* Br5Sn2Tl (I4/mcm): r²SCAN+rVV10 d_NN(Sn–Br) 2.77 Å, d_NN(Tl–Br) 3.49 Å
* NbS2Cl2 (C2/m): r²SCAN+rVV10 closest S–S contact distance 2.01 Å, d_NN(Nb–S) 2.48 Å, d_NN(Nb–Cl) 2.57 Å
* L12 Pt3Pu: r²SCAN d_NN(Pu–Pt) 2.93 Å
* O6RuSrTe (P312): r²SCAN d_NN(Te–O) 1.95 Å, d_NN(Ru–O) 1.99 Å, d_NN(Sr–O) 2.55 Å
* LuO3Rh (Pnma): r²SCAN d_NN(Rh–O) 2.04 Å, d_NN(Lu–O) 2.17 Å
* FeO3Rb3 (C2/m): r²SCAN+U d_NN(Fe–O) 1.86 Å, d_NN(Rb–O) 2.70 Å
* ordered MgSe0.75S0.25 (R3m): r²SCAN+rVV10 d_NN(Mg–S) 2.45 Å, d_NN(Mg–Se) 2.55 Å
* GaAl4P5 (Imm2): r²SCAN d_NN(Al–P) 2.37 Å, d_NN(Ga–P) 2.37 Å
* As4GeHg2Sn (I-4): r²SCAN+rVV10 d_NN(Ge–As) 2.45 Å, d_NN(Sn–As) 2.62 Å, d_NN(Hg–As) 2.63 Å
* stannite-type Cu2HgSe4Sn: r²SCAN d_NN(Cu–Se) 2.42 Å, d_NN(Sn–Se) 2.59 Å, d_NN(Hg–Se) 2.68 Å
* H6RuSr2 (Fm-3m): r²SCAN d_NN(Ru–H) 1.72 Å, d_NN(Sr–H) 2.69 Å
* BaZrF6 (P21/c): r²SCAN d_NN(Zr–F) 2.00 Å, d_NN(Ba–F) 2.66 Å
* Ca2NCl (R-3m): r²SCAN d_NN(Ca–N) 2.43 Å, d_NN(Ca–Cl) 2.95 Å
* OSSb2Se (C2/m): r²SCAN+rVV10 d_NN(Sb–O) 2.02 Å, d_NN(Sb–S) 2.44 Å, d_NN(Sb–Se) 2.63 Å
* KZnAs (P63/mmc): r²SCAN+rVV10 d_NN(Zn–As) 2.42 Å, d_NN(K–Zn) 3.50 Å
* LaP3O9·3H2O (P-6): r²SCAN d_NN(H–O) 0.97 Å, d_NN(P–O) 1.49 Å, d_NN(La–O) 2.54 Å
* MgIn2Te4 (I-4): r²SCAN+rVV10 d_NN(In–Te) 2.80 Å, d_NN(Mg–Te) 2.80 Å
* titanous sulfate (Ti2(SO4)3) (P-1): r²SCAN+U d_NN(S–O) 1.46 Å, d_NN(Ti–O) 1.99 Å
* CrSe6V3 (P-1): r²SCAN d_NN(V–Se) 2.44 Å, d_NN(Cr–Se) 2.52 Å
* magnesium pyrovanadate (Mg2V2O7) (C2/c): r²SCAN d_NN(V–O) 1.65 Å, d_NN(Mg–O) 1.98 Å
* CdCe2O2Se2 (P42/nmc): r²SCAN d_NN(Ce–O) 2.35 Å, d_NN(Cd–Se) 2.67 Å
* Hf2ZrN4 (Cmcm): r²SCAN d_NN(Hf–N) 2.14 Å, d_NN(Zr–N) 2.14 Å
* Ba5P9 (Fdd2): r²SCAN+rVV10 closest P–P contact distance 2.17 Å, d_NN(Ba–P) 3.13 Å
* MnSiO3 (Pbcn): r²SCAN+U d_NN(Si–O) 1.60 Å, d_NN(Mn–O) 2.08 Å
* HSeY (P-6m2): r²SCAN d_NN(Y–H) 2.22 Å, d_NN(Y–Se) 2.96 Å
* GeMnO6Ti2 (R3): r²SCAN+U d_NN(Ti–O) 1.86 Å, d_NN(Ge–O) 2.00 Å, d_NN(Mn–O) 2.12 Å
* CsCl-type InYb: r²SCAN d_NN(Yb–In) 3.27 Å
* CoF5Sr (C2/c): r²SCAN+U d_NN(Co–F) 1.82 Å, d_NN(Sr–F) 2.42 Å
* AlB2-type ScB2 (P6/mmm): r²SCAN closest B–B contact distance 1.81 Å, d_NN(Sc–B) 2.53 Å
* BeCdSn2P4 (I-4): r²SCAN d_NN(Be–P) 2.22 Å, d_NN(Sn–P) 2.51 Å, d_NN(Cd–P) 2.54 Å
* Ag3CsS2 (C2/m): r²SCAN d_NN(Ag–S) 2.46 Å, d_NN(Cs–S) 3.54 Å
* CdCsLaTe3 (Cmcm): r²SCAN+rVV10 d_NN(Cd–Te) 2.81 Å, d_NN(La–Te) 3.23 Å, d_NN(Cs–Te) 3.81 Å